DFT results

Formula, Space group, Case, Functional, Remark, Result
PdAuAg6, P-6m2, "neutral Au-on-Ag antisite (site 1 of 2), 24-atom cell", GGA-PBEsol, -, DOS near EF (about ±0.4 eV) 0.281 states/eV per atom
Mo3VS6Se2, P-6m2, -, LDA, -, DOS near EF (about ±0.4 eV) 0.191 states/eV per atom; spin polarisation near the Fermi level -3.20 %; largest on-site spin moment 0.624 Bohr magnetons
Zr3Pd2Zn, P4mm, "substitutional In on the Pd site (InPd) (13-fold site), 1 in every 8 substituted", r2SCAN+SOC, -, DOS near EF (about ±0.4 eV) 0.687 states/eV per atom
CeMnSi, P4/nmm, "Ga substituting for Si, 1 in 8", GGA-PBEsol, -, DOS near EF (about ±0.4 eV) 1.982 states/eV per atom
Mg3NiPd2Ga3, P-62m, -, r2SCAN-L, doubtful, DOS near EF (about ±0.4 eV) 0.399 states/eV per atom
Ti2MnIr2CuGa2, P-4m2, -, HSEsol, -, DOS near EF (about ±0.4 eV) 0.242 states/eV per atom
Co3NiIn12, Amm2, -, GGA-PBEsol, "doubtful: the average over energy may be far from the value at the Fermi level itself, and can even change the other way", DOS near EF (about ±0.4 eV) 0.454 states/eV per atom
Co2Ni3Si10, I4/mmm, -, GGA-PBEsol, -, DOS near EF (about ±0.4 eV) 0.179 states/eV per atom; VRH shear modulus G 80.15 GPa; E_Hill 209.1 GPa; elastic stiffness constant C11 301.6 GPa; elastic stiffness constant C12 86.34 GPa; elastic stiffness constant C13 144.9 GPa
IrCo, R3m, -, GGA-PBEsol, not the ground state, DOS near EF (about ±0.4 eV) 1.254 states/eV per atom; spin polarisation near the Fermi level -17.37 %; largest on-site spin moment 1.695 Bohr magnetons
SrNi3Si2, P63/mmc, "neutral Sr vacancy, 36-atom cell", WC, -, DOS near EF (about ±0.4 eV) 0.521 states/eV per atom
OsOBrCl, C2/c, -, rev-vdW-DF2, -, DOS near EF (about ±0.4 eV) 0.271 states/eV per atom; formation energy referenced to the Immm phases of OsOCl2 and OsOBr2 1.237 meV/atom
Ti3Te, Pm-3n, "neutral Ti-on-Te antisite (TiTe), 32 atoms per supercell", HSE, -, DOS near EF (about ±0.4 eV) 1.008 states/eV per atom
Al5S6, C2/m, -, LDA, -, DOS near EF (about ±0.4 eV) 0.244 states/eV per atom
SrRh4P3, P4/mmm, -, HSE, -, DOS near EF (about ±0.4 eV) 0.266 states/eV per atom
MgSc4Ag5, P4/mmm, "substitutional Hf on the Sc site (HfSc) (site 2 of 2), 1 in every 16 substituted", BEEF-vdW, -, DOS near EF (about ±0.4 eV) 0.950 states/eV per atom
TiAl3-type TaPd3, -, -, MS1, -, DOS near EF (about ±0.4 eV) 0.373 states/eV per atom
AgCu2Al4, R-3m, -, r2SCAN+SOC, -, DOS near EF (about ±0.4 eV) 0.274 states/eV per atom
Ir2Co, C2/m, -, LDA, -, DOS near EF (about ±0.4 eV) 1.293 states/eV per atom; spin polarisation near the Fermi level -2.69 %; largest on-site spin moment 1.202 Bohr magnetons
Ba4PdCuZn2, P-6m2, "Mg substituting for Zn (next to 3 Pd), 1 in 8", r²SCAN, -, DOS near EF (about ±0.4 eV) 0.856 states/eV per atom
RuRh3Al4, Pmmm, "neutral Ru-on-Rh antisite (RuRh) (site 1 of 2), 32 atoms per supercell", r2SCAN+D3(BJ)-ATM, -, DOS near EF (about ±0.4 eV) 0.215 states/eV per atom
Sc3CoIn2, P4/mmm, "neutral Co self-interstitial (Co_i), 24 atoms per supercell", HISS, -, DOS near EF (about ±0.4 eV) 0.266 states/eV per atom; spin polarisation near the Fermi level 21.92 %; net μ_spin per cell 4.413 Bohr magnetons; largest on-site spin moment 1.812 Bohr magnetons
Cu3Mo2O9, P-1, "substitutional Se on the Cu site (SeCu) (site 1 of 3), 1 in every 6 substituted", GGA-PBEsol, -, DOS near EF (about ±0.4 eV) 0.236 states/eV per atom; spin polarisation near the Fermi level -34.07 %; net μ_spin per cell 2.993 Bohr magnetons; largest on-site spin moment 0.484 Bohr magnetons
Cu3AsSe4, I-42m, "V substituting for Cu (site 2 of 2), 16.7% V", LDA, -, DOS near EF (about ±0.4 eV) 0.363 states/eV per atom
fluorite-type PtIn2, -, "substitutional Ta on the In site (TaIn), x_Ta = 12.5%", r²SCAN, "doubtful: the k-mesh, or the interpolation on it, may be too coarse", DOS near EF (about ±0.4 eV) 0.389 states/eV per atom